Simulation summary

O diffusion along the Σ5 (001) twist grain boundary in fcc Rh | RPBE (remark: the same calculation in r2SCAN missed its lab check) | energy difference between substitutional O and the most stable state of O there: 0.25 eV | interstitial oxygen energy relative to the most stable oxygen state there: 0.00 eV